Computed values

Sn3CaO4, 2D slab, same cell size and shape as PbSn3O4 by HSE06@PBE (remark: doubtful) => IP 5.86 eV
CaHBr, 2D slab by PBE0@PBE => IP 7.74 eV
BAs, sheet by DFT (PBE) => IP 4.92 eV
SnMg2Br6, 2D slab, biaxial strain ε∥ = -0.8% by DFT (PBEsol) => IP 6.20 eV
As2S3, 2D slab by PBEsol+D3(BJ) => IP 5.61 eV
ZrHf2S2Se4, 2D slab by optB86b-vdW => IP 5.94 eV
Sb2SeTe2, 2D slab, uniaxial Δa/a0 = +3%, with a the shortest lattice vector by HSE06@PBE => IP 5.28 eV
TlBr, 2D slab, biaxial strain ε∥ = +0.8% by r2SCAN meta-GGA => IP 5.77 eV
GaTe, sheet, +2.4% biaxial strain in its plane by r2SCAN meta-GGA => IP 5.46 eV
ordered In0.5Ga0.5Se, 2D slab by HSE03 (remark: doubtful) => IP 6.46 eV
CdCl2, 2D slab by r2SCAN meta-GGA => IP 8.37 eV
ZrS2, 2D slab, uniaxial strain of +1.5% parallel to the shortest primitive vector, no Poisson relaxation by DFT-LDA => IP 6.50 eV
SnBiInTe4, sheet by DFT (PBE) (remark: doubtful) => IP 4.84 eV
Bi2Te2Se, 2D slab by PBE+rVV10L => IP 5.46 eV
MoTe2, 2D slab by LAK => IP 4.92 eV
HfSn2SSe5, sheet, +1.5% biaxial strain in its plane by r2SCAN meta-GGA => IP 6.42 eV
ordered BiBr1.5I1.5, 2D slab, uniaxially strained in-plane by +2.4%, normal to a shortest lattice vector by r2SCAN meta-GGA (remark: doubtful) => IP 7.06 eV
Sb2Te3, 2D slab by DFT (PBEsol) => IP 4.95 eV
ordered Sn0.5Ge0.5S0.5Se0.5, 2D slab by PW91 => IP 4.63 eV
GeSc2Te4, sheet, +0.8% uniaxial strain along a shortest lattice vector by WC => IP 5.35 eV
AgP2BiSe6, sheet, +1.5% biaxial strain in its plane by revPBE+D3(BJ) => IP 5.57 eV
ordered W0.25Mo0.75S2, 2D slab by DFT (PBEsol) => IP 5.91 eV
Mg2H2O3, sheet, +0.75% biaxial strain in its plane by DFT (PBE) => IP 3.86 eV
SnMg2Se6S, 2D slab by HSE06@PBE (remark: doubtful) => IP 6.73 eV